First-principles data

At the r²SCAN+rVV10 level, t-Hf0.5Zr0.5O2:Lu (P42/nmc) with 6.25% Lu on the cation sublattice and 1.56% charge-compensating V_O on the O sublattice (+2% biaxial strain relative to the polar phase's (111) plane, lowest-energy orientation for this phase, one Hf15Zr15Lu2O63 SQS cell) (remark: not checked against measurements; the tetragonal cell is distorted, and is tetragonal only on average) shows a mean optical permittivity of 4.83.
According to HSE06, tetragonal ZrO2 in P42/nmc with Y at 6.25% and Gd at 6.25% of the cation sites and O vacancies at 3.12% of the O sites for charge neutrality (σ = 0, single SQS configuration, Zr28Y2Gd2O62) (remark: not checked against measurements; the tetragonal cell is distorted, and is tetragonal only on average) has a mean optical permittivity of 4.59.
According to r²SCAN, Hf0.5Zr0.5O2 in the monoclinic P21/c phase, V substituting on 12.5% of cation sites and N on 6.25% of anion sites (σ = 0, single SQS configuration, Hf14Zr14V4O60N4) (remark: not checked against measurements) has a mean optical permittivity of 5.06.
At the HSE06 level, tetragonal HfO2 in P42/nmc with Y at 6.25% and Si at 3.12% of the cation sites and O vacancies at 1.56% of the O sites for charge neutrality (σ = 0, single SQS configuration, Hf29Y2SiO63) (remark: not checked against measurements; the tetragonal cell is distorted, and is tetragonal only on average) shows a mean optical permittivity of 4.33.
According to r²SCAN, the polar Pca2₁ phase of ZrO2 with 9.38 cat.% Cd and compensating vacancies on 4.69% of O sites (σ = 0, single SQS configuration, Zr29Cd3O61) (remark: not checked against measurements; the polar phase is strongly distorted) has a mean optical permittivity of 4.92.
At the PBEsol level, Ce-doped tetragonal ZrO2 (P42/nmc) with 6.25% of the cation sites substituted (-2% biaxial strain relative to the polar phase's (111) plane, lowest-energy orientation for this phase, one Zr30Ce2O64 SQS cell) (remark: not checked against measurements) shows a mean optical permittivity of 5.73.
At the r²SCAN level, t-Hf0.5Zr0.5O2:Mg (P42/nmc) with 3.12% Mg on the cation sublattice and 1.56% charge-compensating V_O on the O sublattice (+1% biaxial strain relative to the polar phase's (111) plane, lowest-energy orientation for this phase, one Zr16Hf15MgO63 SQS cell) (remark: not checked against measurements; the tetragonal cell is distorted, and is tetragonal only on average) shows a mean optical permittivity of 4.81.
According to HSE06, lanthanum- and scandium-doped Pca2_1 HfO2 with the two dopants on 6.25% and 6.25% of the cation sites respectively and 3.12% of the O sites vacant for charge compensation (σ = 0, single SQS configuration, Hf28La2Sc2O62) (remark: not checked against measurements) has a mean optical permittivity of 4.36.
At the PBEsol level, t-Hf0.5Zr0.5O2:Ba (P42/nmc) with 3.12% Ba on the cation sublattice and 1.56% charge-compensating V_O on the O sublattice (0% biaxial strain relative to the polar phase's (111) plane, lowest-energy orientation for this phase, one Zr16Hf15BaO63 SQS cell) (remark: not checked against measurements; the tetragonal cell is distorted, and is tetragonal only on average) shows a mean optical permittivity of 5.35.
According to HSE06, Si-doped monoclinic HfO2 (space group P21/c), 12.5% of cation sites, with the dopants filling adjacent cation planes one after another normal to the b axis of the polar phase (unstrained Hf28Si4O64 supercell) (remark: not checked against measurements; the monoclinic phase is strongly distorted) has a mean optical permittivity of 4.16.
At the PBEsol level, monoclinic (P21/c) ZrO2 with N on 3.12% of the anion sites and F on 3.12% of the anion sites (unstrained Zr32O60N2F2 supercell) (remark: not checked against measurements) shows a mean optical permittivity of 5.34.
According to LDA, t-HfO2:Sm (P42/nmc) with 18.8% Sm on the cation sublattice and 4.69% charge-compensating V_O on the O sublattice (σ = 0, single SQS configuration, Hf26Sm6O61) (remark: not checked against measurements; the tetragonal cell is distorted, and is tetragonal only on average; the cell is held, and may deform if free; nearer to cubic than to tetragonal) has a mean optical permittivity of 5.05.